Q: What does GGA-PBEsol give for a Cu_Hg center in mercury polonide (HgPo) (P3121) (site fraction 1/12)?
A: The substitution energy is 0.56 eV.

Task: estimate the LAK result for a Pb_Tl center in BiSSeTl (R3m) (site fraction 1/7) (remark: doubtful: it includes the strain energy of another functional's geometry).
Answer: substitution energy 0.72 eV

Q: What does r²SCAN give for a Hf_Ta center (3-fold site) in AlC2Ta3 (P63/mmc) (site fraction 1/24)?
A: The substitution energy is -0.37 eV.

Task: estimate the GGA-PBEsol result for Hf substituting for Ca in CaFe2Ni3 (P6/mmm) (1 in 6).
Answer: substitution energy -0.55 eV

Task: estimate the vdW-DF-cx result for B substituting for Ga (site 1 of 2) in In2GaSb3 (P3m1) (1 in 8) (remark: doubtful: it includes the strain energy of another functional's geometry).
Answer: substitution energy 2.22 eV

Q: What does BEEF-vdW give for B substituting for C (site 1 of 3) in Ti4MoC5 (R-3m) (1 in 20) (remark: doubtful: it includes the strain energy of another functional's geometry)?
A: The substitution energy is 1.08 eV.

Task: estimate the r²SCAN result for Ga substituting for Ge (site 3 of 7) in Sn7Ge7Si2 (P3m1) (1 in 21).
Answer: substitution energy 0.07 eV

Q: What does r²SCAN+D3(BJ) give for an I_Te center (site 2 of 4) in ordered Hf0.5Ti0.5Te2 (P-3m1) (site fraction 1/24)?
A: The substitution energy is -0.41 eV.

Task: estimate the HSE result for a Ru_Nb center in cubic double perovskite strontium aluminum niobate (site fraction 1/4) (remark: doubtful: it includes the strain energy of another functional's geometry).
Answer: substitution energy 6.99 eV

Q: What does DFT-LDA give for P substituting for N in Ag3NO3Se (R3c) (1 in 4) (remark: doubtful: it includes the strain energy of another functional's geometry)?
A: The substitution energy is -0.85 eV.

Q: What does r²SCAN+rVV10 give for Pt substituting for Cu in Co3CuAl4 (P2/m) (1 in 4)?
A: The substitution energy is -1.29 eV.

Task: estimate the DFT-LDA result for a Sb_S center (site 2 of 3) in ordered Mg0.4Cd0.6S0.6Te0.4 (Cm) (site fraction 1/9) (remark: doubtful: it includes the strain energy of another functional's geometry).
Answer: substitution energy 2.13 eV